DFT results

At the r2SCAN+rVV10 level, SnAlAsO<sub>4</sub> [Pnnm, #58] (no spin) shows an E<sub>f</sub> of -2.1 eV atom⁻¹.